Computed values

| crystal | system | method | remark | polar cation–anion off-centring along the film normal in cation layer 2 [Å] | polar cation–anion off-centring along the film normal in cation layer 3 [Å] | polar cation–anion off-centring along the film normal in cation layer 4 [Å] | polar cation–anion off-centring along the film normal in cation layer 5 [Å] | polar cation–anion off-centring along the film normal in cation layer 6 [Å] | polar cation–anion off-centring along the film normal in cation layer 7 [Å] |
|---|---|---|---|---|---|---|---|---|---|
| a shorted capacitor of polar (Pca21) Hf0.5Zr0.5O2 (001) between Ti-ended TiN(111) electrodes | 8 cation planes thick, ordered alloy, rock-salt TiN strained to fit the film, abrupt single-domain model, polarization counted from cubic fluorite, with Zr in place of all the outermost cations at its top interface, polarized toward the top interface, planes counted from the interface that the polarization points away from | r²SCAN+rVV10 | not checked against measurements | 0.25 | 0.26 | 0.26 | 0.26 | 0.26 | 0.25 |